{"formula": "(10-10) trigonal Fe4NbTi surface", "sg": "P-3m1", "case": "8.1 Å thick film", "xc": "GGA-PBEsol", "surface energy [J/m2]": 3.08}
{"formula": "(11-20) rhombohedral Zn2HgCd2Se5 surface", "sg": "R3m", "case": "4.2 Å thick film", "xc": "r²SCAN", "surface energy [J/m2]": 0.26}
{"formula": "(100) tetragonal Cd4MgS3Te2 surface", "sg": "I-4m2", "case": "8.6 Å thick film", "xc": "PET-OMat-S+D3(BJ) (machine-learned potential)", "surface energy [J/m2]": 0.46}
{"formula": "Y3Sn7", "sg": "Cmmm", "case": "(100) surface, 8.7 Å film", "xc": "r²SCAN", "surface energy [J/m2]": 0.74}
{"formula": "(001) triclinic CrSr2N3 surface", "sg": "P-1", "case": "12.1 Å thick film", "xc": "GGA-PBEsol", "surface energy [J/m2]": 0.91}
{"formula": "(110) tetragonal Y2MgCa surface", "sg": "P4/mmm", "case": "7.9 Å thick film", "xc": "HSE", "remark": "doubtful: it includes the strain energy of another functional's geometry", "surface energy [J/m2]": 0.84}
{"formula": "(100) tetragonal Al3CuRu2 surface", "sg": "P4/nmm", "case": "8.5 Å thick film", "xc": "HSE", "remark": "doubtful: it includes the strain energy of another functional's geometry", "surface energy [J/m2]": 2.00}
{"formula": "Hf2S", "sg": "P-3m1", "case": "(11-20) surface, 6.8 Å film", "xc": "PET-OMat-S (machine-learned potential)", "surface energy [J/m2]": 1.66}
{"formula": "(100) monoclinic Co4Rh2Ir surface", "sg": "C2/m", "case": "8.5 Å thick film", "xc": "DFT-LDA", "remark": "doubtful: it includes the strain energy of another functional's geometry", "surface energy [J/m2]": 3.14}
{"formula": "(010) monoclinic Ga2Si2O7 surface", "sg": "P21/c", "case": "9.4 Å thick film", "xc": "GGA-PBEsol", "surface energy [J/m2]": 1.12}
{"formula": "(10-10) trigonal Sn4CuAuNi2 surface", "sg": "P-3m1", "case": "3.5 Å thick film", "xc": "MACE-MPA-0 (machine-learned potential)", "surface energy [J/m2]": 0.68}
{"formula": "(010) orthorhombic ZnCuBa2 surface", "sg": "Amm2", "case": "14.0 Å thick film", "xc": "MACE-MPA-0 (machine-learned potential)", "surface energy [J/m2]": 0.37}
{"formula": "(001) monoclinic W8Nb2Ta surface", "sg": "C2/m", "case": "13.7 Å thick film", "xc": "PET-MAD-S 1.6 (machine-learned potential)", "surface energy [J/m2]": 3.50}
{"formula": "(001) monoclinic CuAuPd3 surface", "sg": "C2/c", "case": "4.5 Å thick film", "xc": "SevenNet-0 (machine-learned potential)", "surface energy [J/m2]": 1.17}
{"formula": "(010) monoclinic TiLu2MgO6 surface", "sg": "P21/c", "case": "8.3 Å thick film", "xc": "HSE", "surface energy [J/m2]": 1.38}
{"formula": "In2Se", "sg": "P63/mmc", "case": "(0001) surface, 16.9 Å film", "xc": "PET-OMat-S (machine-learned potential)", "surface energy [J/m2]": 0.17}
{"formula": "(100) tetragonal AuPd8 surface", "sg": "I4/mmm", "case": "4.1 Å thick film", "xc": "r²SCAN", "surface energy [J/m2]": 1.78}
{"formula": "Pt2AuTe3", "sg": "P-3m1", "case": "(0001) surface, 10.2 Å film", "xc": "GGA-PBEsol", "surface energy [J/m2]": 0.34}
{"formula": "Zr2Co2Sn", "sg": "P4/mbm", "case": "(100) surface, 7.1 Å film", "xc": "GGA-PBEsol", "surface energy [J/m2]": 1.98}
{"formula": "LaPt2Ge", "sg": "Pnma", "case": "(100) surface, 11.4 Å film", "xc": "optPBE-vdW", "remark": "doubtful: it includes the strain energy of another functional's geometry", "surface energy [J/m2]": 1.38}
{"formula": "Zr2C", "sg": "R-3m", "case": "(10-11) surface, 11.3 Å film", "xc": "r²SCAN", "surface energy [J/m2]": 2.26}
{"formula": "K3BAs2", "sg": "C2/c", "case": "(110) surface, 12.6 Å film", "xc": "r2SCAN+D3(BJ)-ATM+SOC", "remark": "doubtful: it includes the strain energy of another functional's geometry", "surface energy [J/m2]": 0.32}
{"formula": "(010) monoclinic Zn2HgTe3 surface", "sg": "Cc", "case": "19.8 Å thick film", "xc": "MACE-MPA-0 (machine-learned potential)", "surface energy [J/m2]": 0.13}
{"formula": "(100) monoclinic In2S3 surface", "sg": "P21/m", "case": "12.4 Å thick film", "xc": "WC", "remark": "doubtful: it includes the strain energy of another functional's geometry", "surface energy [J/m2]": 0.39}